Q: What does transition-state theory on HSE06-D3(BJ)//r2SCAN+rVV10 give for MoOCl4 adsorbed on a full inhibitor layer of ethanol (bound by EtOH + OH* → C2H5O* + H2O; 5.4 per nm²) on amorphous Al2O3 surface bearing 7.2 OH groups per nm² (1.11 nm² cell) (remark: not checked against measurements; one patch of a glass that a learned potential made; the slab has a lower form; with estimated vibrations)?
A: The log10 of the molecular desorption rate constant in s⁻¹ at 250 °C is 12.9.

Q: What does LAK on r2SCAN geometries give for an O atom (bonded to 2 In and 1 Zn at 1.90 to 2.06 Å) in amorphous mixed oxide of indium, gallium and zinc in the atomic proportions 3:1:2 (defect-free, quenched sample 3) (remark: such values missed their lab check; a learned potential made the glass)?
A: The ¹⁷O QCC (C_Q) is 5.35 MHz.

Task: estimate the HSE06 (partly with r2SCAN force constants) + T-matrix and Boltzmann transport result for Nb on Zn's site in ZnInGaO4 (space group R3m) (ordered model, charge +3, no free-carrier scattering, 1e20 defects/cm³, averaged over directions) (remark: the same calculation in r2SCAN missed its lab check on dopants that give free carriers; the defect's scattering is probably a little low; the real, disordered material conducts heat much less well; probably a little high, from the phonon mesh).
Answer: relative reduction in κ_ph (300 K) 30 % and defect-induced thermal resistivity at 300 K 17 m K/kW

Q: What does transition-state theory on r2SCAN+rVV10 give for the reaction [C2H3O2]* + MoOF4 → F* + [C2H3O2]MoOF3 at a full inhibitor layer of acetic acid (bound by AcOH + OH* → C2H3O2* + H2O; 3.4 per nm²), less one molecule per cell, on amorphous SiO2 surface bearing 4.1 OH groups per nm² (1.45 nm² cell, gas at 10 Pa) (remark: not checked against measurements; from a constrained structure, not a true saddle; one patch of a glass that a learned potential made; the slab has a lower form; with estimated vibrations)?
A: The log10 of the site-normalized net reaction rate in s⁻¹ at 250 °C, with competing channels neglected is 3.9, the log10 of the site-normalized net reaction rate in s⁻¹ at 400 °C, with competing channels neglected is 3.0 and the log10 of the site-normalized net reaction rate in s⁻¹ at 550 °C, with competing channels neglected is 2.4.

Q: What does ωB97M-V/C-PCM//B3LYP-D4 give for the aqueous oxidation of the Ge-Ge bond of GeH2(OH)-GeH3 (a cluster model of germanium) by H2O2 (3 further explicit waters, etchant at 1 mol/L, multistep oxidation) (remark: this method missed its lab check; the change with temperature is unreliable; ωB97M-V's barriers for Ge and SiGe are far above those from measured etch rates)?
A: The log10 of the per-bond transition state theory rate in s⁻¹ at 80 °C in 1 M etchant is -11.0.

Q: What does r2SCAN+rVV10//rev-vdW-DF2 give for an adlayer of cod on Al-terminated θ-CuAl2(001) (1.83 nm² cell, cod: 1,5-cyclooctadiene) (remark: not checked against measurements; the surface itself rearranges; a forced packing, past saturation)?
A: The average E_ads at 3.8 adsorbates/nm², negative for exothermic adsorption is -0.74 eV.

Task: estimate the r2SCAN+rVV10 result for P21/c HfO2 with 6.25% of the cations replaced by Y, charge-balanced by O vacancies at 1.56% site concentration (stress-free, one quasi-random Hf30Y2O63 cell).
Answer: average dynamical charge of Y, Born (transverse) 3.91 e, average dynamical charge of Hf, Born (transverse) 5.10 e and average dynamical charge of O, Born (transverse) -2.55 e

Q: What does r2SCAN+rVV10 on r2SCAN geometries give for an extra Co atom in hydrogenated amorphous silicon carbide (SiC:H) with 42% H (Fermi level at mid-gap) (remark: not checked against measurements; the glass is a bond-switching model)?
A: The equilibrium charge state is 0.00 e.

Q: What does RPBE//r2SCAN+rVV10 give for the etch step (*Si)2CF2 + HF(g) → (*Si)CHF2 + *SiF (HF breaking the C-Si back bond; once the site has reacted with 1 F2; C in place of the reacting Si atom) on fluorine-passivated Si(100)-2×1 surface with one fluorine atom on each dimer atom (1.18 nm² cell) (remark: r2SCAN+rVV10 missed its lab check on barriers)?
A: The ΔE‡ relative to the adsorbed reactants is 2.01 eV, the energy of the transition state with respect to the infinitely separated reactants is 2.12 eV, the reverse barrier height is 2.83 eV and the overall reaction barrier, taken as the greatest climb from any state to one after it is 2.12 eV.

Q: What does rev-vdW-DF2 give for NH2 adsorbed on Ru(0001) precovered with 2.9 tmm per nm² (1.02 nm² cell, tmm: trimethylenemethane)?
A: The sum of net atomic Bader charges over the adsorbate is -0.39 e, the work function change upon adsorption, ΔΦ is -0.08 eV and the largest harmonic frequency of the adsorbed species is 3387 cm⁻¹.

Task: estimate the r2SCAN on HSE06 geometries result for a substitutional nitrogen impurity at the oxygen site (N_O) in ZrSiO4 (space group #141) (charge 0, spin 1/2, about Cs symmetry, nucleus: O with 1 Si at 1.63 Å and 2 Zr at 2.13 to 2.29 Å, 2.83 Å from the atom with the most spin, mean of 2 alike) (remark: in a test radical the isotropic part was over 25% off the all-electron value).
Answer: ¹⁷O isotropic hyperfine coupling constant -8.98 MHz and ¹⁷O axial hyperfine parameter b with A∥ = a + 2b -4.33 MHz

Q: What does r2SCAN-D4//ωB97X-D3(BJ) give for the gas-phase dissociative electron attachment e⁻ + SiH3(iPr) → SiH3 + iPr⁻ (remark: not checked against measurements)?
A: The thermodynamic threshold (T = 0 K) is 3.47 eV.

Q: What does r2SCAN with semicore states give for an O atom (bonded to 2 In and 2 Zn at 2.02 to 2.29 Å) in amorphous In-Ga-Zn oxide (In:Ga:Zn = 1:1:2) (defect-free, quenched sample 3) (remark: such values missed their lab check; a learned potential made the glass)?
A: The ¹⁷O QCC (C_Q) is 2.86 MHz.

Task: estimate the DFT-LDA result for rock-salt MgO with 1 Be for Mg in 16 formula units ((111) film at +2% biaxial strain, space group Cm, pseudocubic axes a ≤ b ≤ c) (remark: not checked against measurements).
Answer: a-axis lattice constant 4.191 angstrom, b-axis lattice constant 4.194 angstrom, length of lattice vector c 4.194 angstrom, V/f.u. 18.42 Å^3 and max. cell-angle deviation from 90° 1.2 degrees

Q: What does r2SCAN on r2SCAN+rVV10 geometries give for an unsupported (101) nanosheet comprising 6 cationic layers of t-HfO2 (P42/nmc) (indexed on a 3.6 × 3.6 × 5.2 Å cell, bare, doped with 1 Al for Hf and 1 interstitial H per 45 Å² cell, dopants in the outermost cation layer) (remark: the same calculation in r2SCAN+rVV10 missed its lab check; includes the doped film's leaving its phase; the doped film is only metastable with the dopants in the middle)?
A: The energy of segregation from the centre of the film (negative if exothermic) is -2.396 eV per Al.

Task: estimate the CCSD(T)//ωB97X-D3(BJ) result for the OH⁺ + YO + 2e⁻ fragmentation channel of gas-phase YO(OH) under electron impact (remark: not checked against measurements).
Answer: thermodynamic threshold (T = 0 K) 17.48 eV

Task: estimate the RPBE + a wind-force scattering model result for the hop of a single In impurity into an adjacent W vacancy in W (space group #229) (2.74 Å jump with fractional vector 0.5, 0.5, 0.5) (remark: the same calculation in r2SCAN missed its lab check; the calculated sign isn't robust; its sign is often wrong in transition metals).
Answer: K (= Z*_w·ρ, j ∥ jump direction, negative along the electron flow) 20 μΩ cm

Q: What does ωB97M-V//ωB97X-D3(BJ) give for the negative-ion formation pathway Hf(SH) + e⁻ → SH⁻ + Hf in the gas phase (remark: not checked against measurements; an atom's spin-orbit lowering may be too small; the neutral has a lower form)?
A: The thermodynamic threshold (T = 0 K) is 1.49 eV.

Task: estimate the r²SCAN result for V_O–N complex near the a-Al2O3/a-InGa3Zn2O8 interface (0.4 Å into the amorphous Al2O3 from interface 2) (remark: one site in one model; includes a wider rearrangement of the stack; a lower structure may be missing; not checked against measurements).
Answer: detachment energy of nitrogen as a free atom, with the charge state staying at +2 3.56 eV and E_b(N) at E_F = E_C of a-InGa3Zn2O8 (vs. free N atom, E_b > 0 means bound) 4.24 eV

Q: What does harmonic transition-state theory on rev-vdW-DF2 give for the reaction MoO2(NH3)Cl* → MoO2(NH2)Cl* + H* on Mo/N-terminated β-Mo2N(001) (remark: this method missed its lab check on barriers)?
A: The log₁₀ of the forward rate constant k_f (s⁻¹) at 200 °C is 8.4, the log₁₀ of the forward rate constant k_f (s⁻¹) at 300 °C is 9.0, the log₁₀ of the forward rate constant k_f (s⁻¹) at 400 °C is 9.5 and the lg(k_rev/s⁻¹) at 300 °C, site-normalised, unit coverages is -1.1.

Q: What does r2SCAN+rVV10 give for monolayer MoS2, after replacing 2.9 S per nm² by F (1.40 nm² cell)?
A: The broken back-bond count per simulation cell is 0.0.

Q: What does HSE06 on r2SCAN geometries give for an O atom (bonded to 2 Ga and 1 Zn; 2.63 Å from the defect) at an O vacancy holding one H (charge -1; as H on metal; the missing O was bonded to 3 Ga; nearest metals Ga at 1.6 Å, Ga at 1.8 Å, Ga at 2.1 Å, Ga at 3.4 Å and Ga at 3.4 Å) in amorphous Ga-Zn oxide (Ga:Zn = 5:1) (remark: such values missed their lab check; a learned potential made the glass; metals trap two of the electrons, and in HSE06 such forms are almost never as stable as charge +1)?
A: The ¹⁷O QCC (C_Q) is 4.57 MHz.

Task: estimate the ωB97M(2) with measured sublimation enthalpies result for the reaction Co(Me-amd)2(g) → Co(s) + 2 CH3NCNCH3(g) + C2H4(g) + H2(g) (Me-amd: N,N'-dimethylacetamidinate) (remark: the same calculation in ωB97M-V missed its lab check).
Answer: enthalpy of reaction at 298 K 2.64 eV

Q: What does rev-vdW-DF2 give for an ordered monolayer of the phosphonic acid C12H27O3P (R-PO(OH)2 → RPO3H* + H*, R = dodecyl, H* on a surface anion) on TiO2(101) (anatase, clean surface) (remark: not checked against measurements; a small difference, which magnifies errors)?
A: The grafting energy per additional molecule between grafting densities of 2.58 and 3.45 nm⁻² (negative = favourable) is -2.8 eV.

Q: What does r2SCAN+rVV10//rev-vdW-DF2 give for the Ta(CH3)3Cl2 + AlH3 → Ta(CH3)3Cl + AlH3Cl reaction with all species adsorbed on Al-terminated Al3Ta(110) (remark: the same calculation in rev-vdW-DF2 missed its lab check; an adsorbed state has a lower form, perhaps behind a barrier; a lower path, on which other bonds change too, may exist)?
A: The energy barrier measured from the isolated adsorbed reactants is 1.07 eV.

Task: estimate the optB88-vdW//rev-vdW-DF2 result for loss of one H from SiH3OC(CH3)(CHC(CH3)(O))* to form SiH2OC(CH3)(CHC(CH3)(O))* and H* on mixed Ni/Si-terminated NiSi(111) (remark: the same calculation in rev-vdW-DF2 missed its lab check; the barrier may be too low, as DFT didn't follow the whole path).
Answer: E_TS relative to the gas-phase reactant -1.94 eV

Task: estimate the LC-ωPBE-D3(BJ)/SMD//B3LYP-D4 result for the aqueous cleavage of the Si-F bond of Si(OSiH3)3-F (a cluster model of fluorinated SiO2) by water (3 further explicit waters, in pure water, associative path) (remark: this method missed its lab check).
Answer: effective activation Gibbs energy at 25 °C (maximum rise above the lowest preceding minimum, reactants included) 64.5 kJ/mol and per-bond log10 TST rate (rate in s⁻¹) in water alone at T = 25 °C 1.5

Task: estimate the PBE0-D3(BJ)//ωB97X-D3(BJ) result for dissociative electron attachment to gas-phase CCl2BrI yielding Br⁻ and CCl2I (remark: not checked against measurements).
Answer: thermodynamic threshold (T = 0 K) -1.14 eV

Task: estimate the transition-state theory on optB88-vdW//r2SCAN+rVV10 result for the reaction NH2* + Hacac → acac* + NH3 (Hacac = acetylacetone (enol)) on AlN(0001), with NH2 on three in four of the top Al atoms and NH3 on the rest (1.00 nm² cell, gas at 10 Pa) (remark: r2SCAN+rVV10 missed its lab check on sticking probabilities; an upper limit; from a constrained structure, not a true saddle; the polar slab has an unscreened field; with estimated vibrations).
Answer: log10 of the site-normalized net reaction rate in s⁻¹ at 150 °C, with competing channels neglected -39.8, log10 of the site-normalized net reaction rate in s⁻¹ at 250 °C, with competing channels neglected -32.2, log10 of the site-normalized net reaction rate in s⁻¹ at 350 °C, with competing channels neglected -27.0 and log10 of the site-normalized net reaction rate in s⁻¹ at 450 °C, with competing channels neglected -23.2

Task: estimate the DD-PBE0 on HSE06 geometries result for a substitutional magnesium impurity at the indium site (Mg_In) in bixbyite In2O3 (charge +1, spin 1, on the In site with 6 O at a mean 2.19 Å, about C1 symmetry, nucleus: In with 5 O at 2.09 to 2.20 Å, 3.7 Å from the atom with the most spin) (remark: a lower, rearranged state exists; the isotropic part lacks core polarization).
Answer: ¹¹⁵In isotropic hyperfine constant -82.1 MHz and anisotropic ¹¹⁵In hyperfine interaction constant b (A∥ = a + 2b) 0.61 MHz

Q: What does r2SCAN ΔSCF on HSE06 geometries give for a Si atom (bonded to 4 O at 1.58 to 1.77 Å; 2.4 Å from the defect's centre; 5.3 Å into the amorphous SiO2 from the interface) at interstitial H (charge +1; 5.7 Å into the amorphous SiO2 from the interface) in a stack of amorphous HfO2 on amorphous SiO2 (remark: atoms' shifts narrowly missed their lab check; one small model of the interface; the frozen core made Si's shifts 12% too large in test molecules)?
A: The core-level shift (CLS) of Si 2p from its mean binding energy inside the pristine (defect-free) amorphous SiO2 is 1.68 eV.

Q: What does ωB97M-V/SMD//B3LYP-D4 give for Br2 + GeH2(GeH3)2 → HBr + GeHBr(GeH3)2 (in water) (undissociated molecules at 1 mol/L in pure water, no explicit solvent) (remark: checked against only a few measurements)?
A: The Gibbs free energy of reaction at 25 °C is -190.9 kJ/mol and the change in electronic energy on reaction is -194.0 kJ/mol.